{"formula": "Ru2AlGa3", "sg": "C2", "xc": "TM", "volume [Å³ per atom]": 13.8}
{"formula": "(10-10) PtPd2Au surface", "sg": "R-3m", "case": "thickness t = 8.0 Å", "xc": "DFT-HSE06", "DOS near EF (about ±0.2 eV) [states/eV per atom]": 0.739}
{"formula": "Sr4RhAg", "sg": "C2/c", "xc": "DFT-PBEsol", "volume [Å³ per atom]": 33.6}
{"formula": "KNaCd2Sb2", "sg": "P-3m1", "case": "Cs replacing K (CsK), on 1 of 4 sublattice sites", "xc": "DFT-r2SCAN", "unit cell dimension a [Å]": 4.863, "cell parameter along the c axis [Å]": 9.058, "mean dopant–neighbour distance over the 6 closest atoms [Å]": 3.860, "relative change in mean atomic volume [%]": 2.192}
{"formula": "(1 0 1) CoNi4Cu surface", "sg": "P4/mmm", "case": "thickness t = 4.8 Å", "xc": "DFT-r2SCAN", "surface energy per unit area [J/m2]": 2.36}
{"formula": "(1 1 0) RhPd5 surface", "sg": "P4/mmm", "case": "thickness t = 7.7 Å", "xc": "SevenNet-0 (machine-learned potential)", "surface energy per unit area [J/m2]": 1.26}
{"formula": "V2Pd5", "sg": "C2/c", "xc": "PET-OMat-S (machine-learned potential)", "E_f [eV/atom]": -0.22}
{"formula": "BaPd2Au", "sg": "R-3m", "xc": "LDA (VWN)", "DOS near EF (about ±0.2 eV) [states/eV per atom]": 0.385, "Fermi velocity averaged over the Fermi surface [10⁵ m/s]": 7.459}
{"formula": "InGa4Al3N8", "sg": "Cm", "case": "Mg replacing Al (MgAl) (site 3 of 3), on 1 of 9 sublattice sites", "xc": "DFT-r2SCAN", "unit cell dimension a [Å]": 11.80, "lattice parameter b [Å]": 3.197, "cell parameter along the c axis [Å]": 11.12, "mean dopant–neighbour distance over the 4 closest atoms [Å]": 2.049, "relative change in mean atomic volume [%]": 0.877}
{"formula": "Mn3B4", "sg": "Immm", "xc": "PBEsol+DMFT", "maximum dynamically screened moment of a d shell in the paramagnetic state [μ_B]": 1.532, "maximum instantaneous local moment of a d shell [μ_B]": 2.364}
{"formula": "Na2AuCoO4", "sg": "Amm2", "case": "(010) surface, 7.2 Å film", "xc": "DFT-r2SCAN", "remark": "not the ground state", "mean nearest-neighbour distance [Å]": 1.963, "slab thickness between the outermost nuclei [Å]": 5.183, "closest atom–atom distance [Å]": 1.820}
{"formula": "InCu2Ga", "sg": "P4/mmm", "xc": "DFT (LDA)", "remark": "doubtful: it includes the strain energy of another functional's geometry", "mixing enthalpy with respect to Pm-3m In3Ga and Pm-3m Cu3Ga [meV atom⁻¹]": 152.6}
{"formula": "RhAsS", "sg": "Pca21", "case": "Ru substituting for Rh, 1 in 8", "lab value": "undoped RhAsS (phase not stated): band gap 1.2 eV", "xc": "DFT-HSE06", "calculated max. energy gap near EF [eV]": 1.766, "calculated highest occupied to lowest unoccupied eigenvalue gap [eV]": 0.000}
{"formula": "Hf2PtS3Se3", "case": "ultrathin sheet", "xc": "DFT-HSE06", "unit cell dimension a [Å]": 3.672, "lattice parameter b [Å]": 18.48, "separation of the outermost nuclei along the surface normal [Å]": 3.328}
{"formula": "Cu3VS4", "sg": "I-42m", "case": "neutral Cu-on-V antisite, 32-atom cell, from the pure elements", "xc": "revTPSS", "remark": "doubtful: it includes the strain energy of another functional's geometry", "formation enthalpy [eV]": 2.83}
{"formula": "ScTi4In5", "sg": "P4/mmm", "xc": "vdW-DF-cx", "remark": "doubtful: it includes the strain energy of another functional's geometry", "E_f [eV/atom]": -0.24}
{"formula": "(11-20) MgCdS2 surface", "sg": "R3m", "case": "thickness t = 8.1 Å", "xc": "DFT-HSE06", "ionization potential [eV]": 6.78}
{"formula": "MgY2Pd3", "sg": "P4/mmm", "xc": "PBEsol+DMFT", "maximum dynamically screened moment of a d shell in the paramagnetic state [μ_B]": 0.012, "maximum instantaneous local moment of a d shell [μ_B]": 0.741, "quasiparticle mass renormalization": 1.006}
{"formula": "Mn23C6", "sg": "Fm-3m", "case": "Re replacing Mn (ReMn) (12-fold site), on 1 of 23 sublattice sites", "xc": "MACE-MPA-0 (machine-learned potential)", "ΔE_sub [eV]": 0.48}
{"formula": "HfZrCN", "sg": "I-4m2", "case": "neutral antisite Hf on the Zr sublattice (HfZr) (next to 4 C and 2 N), 32-atom supercell, elemental reference states", "xc": "DFT-r2SCAN", "formation enthalpy [eV]": -0.10}
{"formula": "FeRh5Ga4", "sg": "P4/mmm", "xc": "PET-OMat-S (machine-learned potential)", "remark": "without LO-TO splitting", "maximum zone-center phonon frequency (no LO-TO splitting) [cm-1]": 244}
{"formula": "(1 1 0) Ta4Ru5Zn surface", "sg": "P4/mmm", "case": "thickness t = 6.7 Å", "xc": "HSE12", "calculated band gap [eV]": 0.00}
{"formula": "BaFe2Al9", "sg": "P6/mmm", "case": "Mn replacing Fe (MnFe), on 1 of 4 sublattice sites", "xc": "DFT-PBEsol", "ΔE_sub [eV]": 0.72}
{"formula": "Sc4Ru3Ga", "sg": "R-3m", "case": "neutral vacancy on the Ru sublattice (VRu) (8-fold site), 32 atoms/cell", "xc": "rev-vdW-DF2", "DOS near EF (about ±0.4 eV) [states/eV per atom]": 0.530}